First-principles data

| compound | symmetry | theory | formation energy [eV/atom] |
|---|---|---|---|
| BiHgO3 | R3 | r²SCAN+D4 | -0.79 |
| trifluorophosphine oxide | P3̄m1, no. 164 | PBE | -2.46 |